Simulation summary

| Compound | Symmetry | System | Method | Remark | Result |
|---|---|---|---|---|---|
| amorphous Ga-Zn oxide (Ga:Zn = 2:1) | - | Ga atom (neighbours O at 1.84, 1.90, 2.04 and 2.18 Å; H at 1.55 Å; nearest metal Ga at 2.85 Å; 1.55 Å from the defect) at an O vacancy holding one H (charge -1; as H on metal; the missing O was bonded to 3 Ga; nearest metals Ga at 1.7 Å, Ga at 1.8 Å, Ga at 2.2 Å, Zn at 2.9 Å and Ga at 3.1 Å) | LAK ΔSCF on r²SCAN geometries | not checked against measurements; a learned potential made the glass; metals trap two of the electrons; without the cell's charged background, about 0.2 eV higher per unit of positive charge | Ga 2p BE shift vs. mean Ga BE of the defect-free film -0.40 eV |
| α-Al2O3 | - | interstitial Al, μ_tot(q = +2) = 1 μB, μ_tot(q = +1) = 0 μB | hybrid DFT (HSE06) | one charge is never the lowest (negative U); such values missed their lab check | emission linewidth at 0 K for hole capture by the +1 charge state 0.84 eV |
| cubic Sc2O3 | Ia-3 | vacancy of Sc next to interstitial H, charge 0, C1 symmetry, local vibrational mode: the 3rd highest of 4, mainly a stretch of O-O | PBEsol at r²SCAN's lattice | its lab check passed, but had no case like this | harmonic vibrational frequency 829 cm-1 |
| otherwise bare Si(001)-(2×1) | - | reaction GeCl3* → GeCl2* + Cl* (decomposition of an adsorbed fragment; the group's Cl moves to a surface Si atom that is two bonds from its site, and its Ge atom bonds to a surface Si atom that is two bonds from its site) at the two atoms of one dimer (Si-GeCl3 and Si-Cl), 2.36 nm² slab cell | HSE06-D3(BJ)//r²SCAN+rVV10 | not checked against measurements; the path was followed in a higher electronic state; the surface rearranged as it relaxed | reaction energy (ΔE_rxn) -1.01 eV |